Calculated properties

Compound	Symmetry	System	Theory	Remark	Result
Mg5AgAu6	No. 71	-	r2SCAN	-	L* value 94; a* coordinate in CIELAB color space -1; CIELAB b* 0.00; chroma in the CIE L*a*b* colour space 1
vacancy-ordered double perovskite Rb2HfCl6	No. 225	-	r2SCAN+rVV10	-	mean Bader charge on rubidium atoms 0.89 e; mean Bader charge on hafnium atoms 2.49 e; mean Bader charge on chlorine atoms -0.71 e
La3Hf	No. 139	-	r2SCAN	-	B0 36 GPa
CsGeVF6	No. 1	-	r2SCAN+U	-	energy above hull (E_hull) 103 meV atom⁻¹; ρ 3.64 g/cm3
YBiSe3	No. 160	-	r2SCAN+rVV10	-	B0 34 GPa
TlMgSbS3	P21/m	-	r2SCAN+rVV10	-	cell volume per atom 26.5 Å³ per atom
UCo4Sn	No. 216	Sn-119 Moessbauer spectrometry	r2SCAN	-	isomer shift (IS) at the Sn site relative to CaSnO3 or SnO2 1.60 mm/s; Sn quadrupole splitting 0.00 mm/s
Nb3MnIr4	No. 51	-	r2SCAN	-	formation energy from the elements -0.54 eV atom⁻¹
TlSrIO6	No. 149	-	r2SCAN	-	Tl 6s PDOS per atom integrated over occupied states 0.8; occupied Tl 6s band center relative to the valence band maximum -5.37 eV; Tl 6p PDOS per atom integrated over occupied states 0.7; occupied Tl 6p band center relative to the valence band maximum -3.13 eV; I 5p PDOS per atom integrated over occupied states 1.4; occupied I 5p band center relative to the valence band maximum -5.68 eV
Pb2PtBr8	No. 12	-	r2SCAN+rVV10 shifted to the HSE06 gap	-	RI at 589 nm (vibration direction 19° from a) 2.48; nb(589 nm) 2.55; principal refractive index at 589 nm (axis inclined 22° to c) 2.70
BaRh5P2	No. 71	-	r2SCAN	-	σ_abs/V for a small spherical nanoparticle in water at λ = 400–700 nm 15 μm²/μm³; σ_abs/V for a small spherical nanoparticle in water at λ = 700–1350 nm 4.2 μm²/μm³
Y6IrTe2	No. 189	-	r2SCAN+rVV10	-	ρ × λ (worst axis) 56.2 ×10⁻¹⁶ Ω m²; degree of transport spin polarisation 13 %
Sr2Pd3Ge4Si	P-4m2	-	r2SCAN	-	distance between the nearest palladium and germanium atoms 2.51 angstrom; distance between the nearest germanium and silicon atoms 2.60 angstrom; distance between the nearest strontium and germanium atoms 3.30 angstrom
La4In3Si	No. 25	-	r2SCAN	-	La 5d PDOS per atom integrated over occupied states 2.0; occupied La 5d band centre relative to EF -1.40 eV; La 4f PDOS per atom integrated over occupied states 0.1; occupied La 4f band centre relative to EF -1.03 eV; In 5s PDOS per atom integrated over occupied states 1.1; occupied In 5s band centre relative to EF -5.27 eV
Zr4AuInN2	P-6m2	-	r2SCAN	-	σ_abs/V for a small spherical nanoparticle in water at λ = 400–700 nm 16 μm²/μm³; σ_abs/V for a small spherical nanoparticle in water at λ = 700–1350 nm 4.1 μm²/μm³
Ti2W	No. 139	-	r2SCAN	-	unscreened intraband plasma energy 4.93 eV; minimum unscreened ħω_p over polarizations 3.58 eV; lowest plasmon frequency 20.76 eV; localized surface plasmon resonance quality factor −ε1/ε2 at 633 nm 0.08; solar-weighted absorptance of an optically thick sample 42 %; visible light transmission (VLT) through a 10 nm film 23 %
NASICON-type NaSn2(PO4)3	No. 148	-	r2SCAN shifted to the HSE06 gap	-	zero-frequency electronic refractive index 1.60; high-frequency dielectric constant ε∞ 2.57; refractive index at 589 nm 1.62; Δn (long-wavelength limit) 0.008; birefringence Δn at 589 nm 0.007; Abbe coefficient 67
RbK2AgF4	No. 63	-	r2SCAN	-	calculated smallest valence-to-conduction band separation at the same k-point 3.16 eV
Sr2Cu4AsP3	No. 115	-	r2SCAN	-	interband ε2 at 0.5 eV 36; interband ε2 at 0.75 eV 20; interband ε2 at 1 eV 14; interband ε2 at 1.25 eV 6.3; interband ε2 at 1.5 eV 4.4; interband ε2 at 2 eV 3.7
Cu3Sb(PO4)4	Pm	-	r2SCAN	-	distance between the nearest phosphorus and oxygen atoms 1.47 angstrom; distance between the nearest copper and oxygen atoms 1.86 angstrom; distance between the nearest antimony and oxygen atoms 1.93 angstrom
Rb2BaCr3F12	No. 166	-	r2SCAN	-	mean Cr spin moment together with the spin it induces in its surroundings 3.32 μ_B
CaCeO2Te	I4mm	-	r2SCAN	-	principal component of the electric field gradient at the calcium site 1.94 ×10²¹ V/m²; asymmetry parameter η of the Ca EFG tensor 0.00; magnitude of the Ca quadrupole coupling constant 1.91 MHz; highest ν_NQR(Ca) 0.410 MHz; principal component of the electric field gradient at the oxygen site -1.50 ×10²¹ V/m²; asymmetry parameter η of the O EFG tensor 0.12
GaAsO4	No. 63	-	HSE06	-	calculated smallest valence-to-conduction band separation at the same k-point 4.13 eV; calculated band-gap energy (incl. SOC) 4.02 eV
V2Pd6Pt	No. 12	-	r2SCAN	metallic, and in good metals electrons carry most of the heat	bulk-to-shear modulus ratio 2.37; longitudinal wave speed cL 4.97 km s⁻¹; S-wave velocity VS 2.58 km s⁻¹; average elastic wave velocity vm 2.89 km s⁻¹; Debye temp. 352 K; glass limit of κ_lat 0.94 W/m·K